Crystal, Symmetry, System, Method, Vacuum work function [eV]
BaAg2AlSe4 (001) surface, I222, d_slab = 12.0 Å, r2SCAN+SOC, 5.75